Simulation summary

[PBEsol on HSE06 geometries] α-Al2O3 (R-3c, #167), Os dopant on an Al site (Os_{Al}), charge -2, spin 1/2, about C1 symmetry, nucleus: Os with 6 O at 2.08 to 2.39 Å, part of the defect and with the most spin (remark: transition-metal guests' couplings missed their lab check; this charge is never the stable one; much of the isotropic part may be the PAW potential's error; the PAW potential made test molecules' isotropic parts too large; the orbital term is left out, and may be large; the isotropic part lacks core polarization): isotropic hyperfine interaction constant for the osmium-189 nucleus = 975 MHz
[PBEsol on HSE06 geometries] rock-salt MgO, Os dopant on a Mg site (Os_{Mg}), charge +1, spin 1/2, about D4h symmetry, nucleus: Os with 6 O at 2.07 to 2.14 Å, part of the defect and with the most spin (remark: transition-metal guests' couplings missed their lab check; much of the isotropic part may be the PAW potential's error; the PAW potential made test molecules' isotropic parts too large; the orbital term is left out, and may be large; the isotropic part lacks core polarization): isotropic hyperfine interaction constant for the osmium-189 nucleus = -217 MHz
[DFT-HSE06] wurtzite AlN (P63mc), Os on Al's site, charge +2, spin 1/2, about Cs symmetry, nucleus: Os with 4 N at 1.87 to 2.01 Å, part of the defect and with the most spin (remark: transition-metal guests' couplings missed their lab check; much of the isotropic part may be the PAW potential's error; the PAW potential made test molecules' isotropic parts too large; the orbital term is left out, and may be large; the isotropic part lacks core polarization; in a test radical the isotropic part was over 25% off the all-electron value): isotropic hyperfine interaction constant for the osmium-189 nucleus = -242 MHz
[PBEsol on HSE06 geometries] tetragonal SrTiO3, Os dopant on a Ti site (Os_{Ti}), charge -1, spin 1/2, about C4h symmetry, nucleus: Os with 6 O at 1.99 to 2.02 Å, part of the defect and with the most spin (remark: transition-metal guests' couplings missed their lab check; much of the isotropic part may be the PAW potential's error; the PAW potential made test molecules' isotropic parts too large; some of the distortion may be the host's own; the orbital term is left out, and may be large; the isotropic part lacks core polarization): isotropic hyperfine interaction constant for the osmium-189 nucleus = -209 MHz